First-principles data

Ga4 Mo1 Ni8 Ta3 [Pm-3m]
functional: r2SCAN
mean atomic volume: 12.9 Å³/atom

C2 Pd3 [P-31m]
functional: r2SCAN
remark: the magnetic order is undecided
magnetic moment per atom: 0.26 Bohr magnetons per atom

Cr2 Ge1 Zn1 [Cmcm]
functional: r2SCAN
mean atomic volume: 14.6 Å³/atom

Nb3TcO10 [I4/mmm]
functional: r2SCAN
density: 4.60 g/cm^3
E_hull (compound itself excluded from the hull): 19 meV per atom
cohesive energy: 6.39 eV/atom
electronic DOS g(EF): 0.06 per eV per atom